Calculated properties

| Compound | Symmetry | Method | 400–700 nm absorption cross section per volume of a sphere in water in the small-particle limit [μm²/μm³] | 700–1350 nm absorption cross section per volume of a sphere in water in the small-particle limit [μm²/μm³] |
|---|---|---|---|---|
| dizirconium carbide (Zr<sub>2</sub>C) | Pnma | r2SCAN | 16 | 8.2 |
| Y<sub>3</sub>Ru<sub>2</sub>Ga<sub>4</sub> | C2/m | r2SCAN | 18 | 5.8 |
| Ir<sub>6</sub>GaAl<sub>5</sub> | Cmmm | r2SCAN | 15 | 6.4 |
| Y<sub>6</sub>Ni<sub>2</sub>Pd | Immm | r2SCAN | 19 | 5.3 |
| AuZn3Ga | P21 | r2SCAN | 7.9 | 2.5 |
| SmNiSi<sub>3</sub> | Cmmm | r2SCAN | 12 | 5.4 |
| La<sub>5</sub>NiIn<sub>2</sub> | Pbam | r2SCAN | 20 | 5.8 |
| Mg4Ni5Sb4 | R3m | r2SCAN | 12 | 15 |
| Sc5SbTe4 | Immm | r2SCAN+rVV10 | 15 | 19 |
| Y2MgAl3 | P63/mmc | r2SCAN | 13 | 5.3 |
| rhodium monoboride (RhB) | P6<sub>3</sub>/mmc | r2SCAN | 10 | 5.5 |
| La<sub>2</sub>Pt<sub>4</sub>ZnSb<sub>3</sub> | P-4m2 | r2SCAN | 17 | 8.1 |
| Rh<sub>4</sub>Zn<sub>3</sub>Ga | P4/mmm | r2SCAN | 18 | 8.2 |
| La<sub>3</sub>BiO<sub>2</sub> | I4/mmm | r2SCAN | 9.5 | 17 |
| Sr<sub>3</sub>Ni<sub>2</sub>Cu<sub>2</sub>P<sub>4</sub> | P-3m1 | r2SCAN | 18 | 9.1 |
| LaIrCuSi<sub>2</sub> | I-4m2 | r2SCAN | 19 | 7.7 |